L12 PdCu3 in Pm-3m, In substituting for Pd, 1 in 8 by HSE06 (remark: doubtful) -> mean density of states in a window of roughly ±0.4 eV centred on EF 0.184 states/eV per atom